Computed values

Crystal	System	Theory	Remark	Rice-Wang change in the work of separation per solute atom (negative if embrittling) (solute at its most stable site on either fracture surface) [eV]
Ni at the Cu Σ11 (113) symmetric tilt GB with [1-10] tilt axis (fcc)	one solute atom per 0.85 nm²	RPBE	only its sign in r2SCAN was checked against measurements	-0.03